Q: What does r²SCAN+rVV10 give for an Al atom (in CH4AlO; bonded to O and C, and to 2 O of the surface) of the adsorbed product of the step O-AlMe2* + H2O → O-AlMe(OH)* + CH4 (earlier: AlMe3 monomer binds at O-H and loses Me as CH4) on α-cristobalite SiO2 (101) with silanol number α_OH = 4.9 nm⁻² (single silanols) (coverage 0.61 per nm²) (remark: the product may have lower forms)?
A: The Al-O bond distance is 1.74 Å, the Al-C bond distance is 1.94 Å, the distance from Al to the nearest surface O atom is 1.73 Å, the distance from Al to the farthest surface O atom bonded to it is 1.98 Å and the vertical distance above the highest heavy atom of the adsorbate-free surface is 0.9 Å.

Task: estimate the r²SCAN+rVV10 result for a surface Al atom (bonded to 3 O, and to Cl of the adsorbate; 0.3 Å above the adsorbate-free surface's top heavy atom) beside intact adsorbed SiMe3Cl on bare (0001) surface of α-Al2O3 (coverage 0.73 per nm²) (remark: at best metastable, as a reacted form is lower).
Answer: Al-O bond distance 1.71 Å and bond length between surface Al and adsorbate Cl 2.36 Å

Task: estimate the r²SCAN+rVV10 result for an Al atom (bonded to O and 2 C, and to 3 Ru of the surface) of intact adsorbed AlMe2(OiPr) on adsorbate-free Ru(0001) (coverage 0.99 per nm²) (remark: at best metastable, as a reacted form is lower).
Answer: Al-O bond distance 1.77 Å, Al-C bond distance 2.00 Å, distance from Al to the nearest surface Ru atom 2.53 Å, distance from Al to the farthest surface Ru atom bonded to it 2.62 Å and vertical distance above the highest heavy atom of the adsorbate-free surface 2.0 Å